DFT results

[r2SCAN+rVV10] thallium gadolinium selenide TlGdSe2 (space group R-3m), at 600 K: a-axis lattice thermal conductivity of a single 100 nm grain = 0.74 W/m·K, phonon thermal conductivity in the b direction inside one 100 nm grain = 0.74 W/m·K, c-axis κph within one 100 nm crystallite = 0.45 W/m·K
[r2SCAN+U] silver copper iron fluoride AgCuFeF6 (space group C2/c), at 300 K: a-axis lattice thermal conductivity of a single 100 nm grain = 1.2 W/m·K, phonon thermal conductivity in the b direction inside one 100 nm grain = 1.3 W/m·K, c-axis κph within one 100 nm crystallite = 0.72 W/m·K
[DFT (r2SCAN)] barium scandium rhodium oxide Ba3ScRhO6 (space group R-3c), at 600 K: a-axis lattice thermal conductivity of a single 100 nm grain = 1.8 W/m·K, phonon thermal conductivity in the b direction inside one 100 nm grain = 1.8 W/m·K, c-axis κph within one 100 nm crystallite = 4.1 W/m·K
[r2SCAN+rVV10] rubidium aluminum selenide RbAlSe2 (space group Fddd), at 300 K: a-axis lattice thermal conductivity of a single 100 nm grain = 2.1 W/m·K, phonon thermal conductivity in the b direction inside one 100 nm grain = 0.39 W/m·K, c-axis κph within one 100 nm crystallite = 0.31 W/m·K
[DFT (r2SCAN)] GeO (space group P212121), at 300 K: a-axis lattice thermal conductivity of a single 100 nm grain = 2.1 W/m·K, phonon thermal conductivity in the b direction inside one 100 nm grain = 1.9 W/m·K, c-axis κph within one 100 nm crystallite = 2.1 W/m·K
[DFT (r2SCAN)] scandium sulfide Sc2S3 (space group Pnma), at 300 K: a-axis lattice thermal conductivity of a single 100 nm grain = 2.2 W/m·K, phonon thermal conductivity in the b direction inside one 100 nm grain = 1.7 W/m·K, c-axis κph within one 100 nm crystallite = 1.8 W/m·K
[r2SCAN+rVV10] cesium manganese titanium selenide Cs2MnTiSe4 (space group Fddd), at 300 K: a-axis lattice thermal conductivity of a single 100 nm grain = 1.2 W/m·K, phonon thermal conductivity in the b direction inside one 100 nm grain = 0.35 W/m·K, c-axis κph within one 100 nm crystallite = 0.23 W/m·K
[DFT (r2SCAN)] PrBi2O4I (space group P4/mmm), at 300 K: a-axis lattice thermal conductivity of a single 100 nm grain = 5.5 W/m·K, phonon thermal conductivity in the b direction inside one 100 nm grain = 5.5 W/m·K, c-axis κph within one 100 nm crystallite = 0.75 W/m·K
[DFT (r2SCAN)] Ba2HfTiO6 (space group P4mm), at 300 K: a-axis lattice thermal conductivity of a single 100 nm grain = 4.8 W/m·K, phonon thermal conductivity in the b direction inside one 100 nm grain = 4.8 W/m·K, c-axis κph within one 100 nm crystallite = 4.6 W/m·K
[DFT (r2SCAN)] lithium silver ruthenium oxide LiAg3Ru2O6 (space group C2/m), at 600 K: a-axis lattice thermal conductivity of a single 100 nm grain = 2.4 W/m·K, phonon thermal conductivity in the b direction inside one 100 nm grain = 2.3 W/m·K, c-axis κph within one 100 nm crystallite = 4.5 W/m·K
[DFT (r2SCAN)] magnesium tin oxide Mg2SnO4 (space group Pbam), at 300 K: a-axis lattice thermal conductivity of a single 100 nm grain = 5.7 W/m·K, phonon thermal conductivity in the b direction inside one 100 nm grain = 5.1 W/m·K, c-axis κph within one 100 nm crystallite = 11 W/m·K
[r2SCAN+rVV10] manganese aluminum telluride Mn3AlTe6 (space group Pm), at 300 K (remark: metallic, and in good metals electrons carry most of the heat; the lattice part leaves out scattering by electrons, so may be too high): a-axis lattice thermal conductivity of a single 100 nm grain = 0.96 W/m·K, phonon thermal conductivity in the b direction inside one 100 nm grain = 2.0 W/m·K, c-axis κph within one 100 nm crystallite = 0.60 W/m·K